Calculated properties

Task: estimate the VASP (PBEsol) result for ZnTe with 5% CdTe, doped with 10^19.3 cm⁻³ P, grown at 1000 °C with anion share 0.2.
Answer: decimal logarithm of the hole number density per cubic centimetre 19.31, compensating charge density (log10 of the value in cm⁻³) 14.92 and supersaturation (μ − μ_sat) -0.557 eV

Task: estimate the HSE (33% exact exchange) defect energies in mass action result for GaP with 30% GaAs, doped with 10^18 cm⁻³ Be, grown at 650 °C with anion share 0.57 and 10^−1 bar of hydrogen, annealed at 550 °C.
Answer: decimal logarithm of the hole number density per cubic centimetre 17.92, log10 concentration at the solubility limit (at./cm³) 18.62 and supersaturation (μ − μ_sat) -0.230 eV

Task: estimate the VASP (PBEsol with hybrid band edges) result for GaSb:Be (N_Be = 10^20.7 cm⁻³, T_growth = 700 °C, anion share = 0.95).
Answer: decimal logarithm of the hole number density per cubic centimetre 20.60, log10 concentration at the solubility limit (at./cm³) 20.11 and supersaturation (μ − μ_sat) 0.355 eV

Q: What does our DFT code (r²SCAN) give for GaSe:Cd (N_Cd = 10^20.2 cm⁻³, T_growth = 650 °C, anion share = 0.6)?
A: The decimal logarithm of the hole number density per cubic centimetre is 18.36, the compensating charge density (log10 of the value in cm⁻³) is 19.73, the log10 concentration at the solubility limit (at./cm³) is 17.53 and the supersaturation (μ − μ_sat) is 0.649 eV.